Al₄CuCoO₈ (F-43m) by DFT-r2SCAN → density of states within about 0.4 eV of the Fermi level 0.404 states/eV per atom, spin polarisation near the Fermi level -97.92 %, largest spin moment on one atom 2.635 μB
Ag₂W₂NbTa₃ (Pmm2) by DFT-PBEsol → volume 17.0 Å³ per atom
PdPtSi (F-43m) by WC (remark: doubtful: the run may have ended in a false, metastable or unconverged electronic or spin state) → density of states within about 0.2 eV of the Fermi level 1.155 states/eV per atom, mean Fermi velocity 3.458 10⁵ m/s
TiRuAl (Amm2), +3% uniaxial strain along [001] by PET-OMAD-S (machine-learned potential) → energy relative to the unstrained cell 7.830 meV/atom, uniaxial stress, positive in tension 5.539 GPa
GaZn₂AuSr (I4mm) by PET-OMat-S (machine-learned potential) → lowest optical phonon at the zone centre (negative if imaginary) 58.11 cm⁻¹
SnIn₂AgAu₂ (R3m), (0001)-plane biaxial strain: -1.2% by mTASK → density of states within about 0.2 eV of the Fermi level 0.301 states/eV per atom
ZnMg₅Ca₈ (Cmmm), P = 2 GPa by PET-OMAD-S (machine-learned potential) → volume 28.9 Å³ per atom
perovskite lanthanum lutetium oxide, under biaxial strain of -3.6% in the (100) plane, other dimensions fixed by SevenNet-0 (machine-learned potential) → energy relative to the unstrained cell 39.49 meV/atom, mean in-plane stress, positive in tension -12.77 GPa
CuAg (Pmma) by EAM (force field) → shear modulus (Hill average) 28.54 GPa, Young's modulus (Hill average) 79.02 GPa, Poisson's ratio (Hill average) 0.385, longitudinal speed of sound in a polycrystal 3.992 km/s, transverse speed of sound in a polycrystal 1.729 km/s, elastic Debye temperature 236.2 K
Ti3Ni3PtBi4 (Cm) by mBJ → computed smallest direct gap 0.789 eV
La3CuZrS7 (P63), -2.4% biaxial strain in the (10-10) plane by DFT-HSE06 → computed smallest direct gap 2.824 eV, hole mass (harmonic mean over directions) 1.116 m_e, energy relative to the unstrained cell 7.235 meV/atom, mean in-plane stress, positive in tension -2.061 GPa
Zn₂Os₄HfGe (P4/mmm) by DFT-r2SCAN → computed band gap 0.00 eV
AgAlMo₈Nb₄Ti₂ (C2/m), uniaxial strain ∥ [100]: -0.8% by DFT-PBEsol → volume 15.8 Å³ per atom
Sc4PtAg2Ga (R-3m) by PET-OMat-S (machine-learned potential) → lowest optical phonon at the zone centre (negative if imaginary) 47.99 cm⁻¹
TiCu₂SeTe₂ (Cmc2₁) by DFT-HSE06 → computed smallest direct gap 0.540 eV
K2NiF4-type rubidium tetrafluoromanganate(II) by rSCAN (remark: doubtful: it includes the strain energy of another functional's geometry) → formation energy -2.99 eV per atom